DFT results

crystal, symmetry, system, experimental value, theory, result
tetragonal Li2Fe2PAs, No. 99, alternating spin-up and spin-down (001) planes, -, PBE, density 4.590 g/cm³; mean distance to the nearest neighbour 2.382 Å
CoFe2O4, Fd-3m, -3% biaxial strain in the (001) plane, unstrained CoFe2O4 (Fd-3m): density = 5300 kg/m³ (literature input to plate model), PBEsol, density 6.117 g/cm³; mean distance to the nearest neighbour 1.889 Å; shortest distance from Co to its first shell of neighbours 1.881 Å; longest distance from Co to its first shell of neighbours 1.881 Å; strain normal to the (001) plane 3.935 %